Computed values

LDA run on trigonal WTaSe4 (#164), on the lattice of WTaS4 finished: calculated electronic band gap = 0.00 eV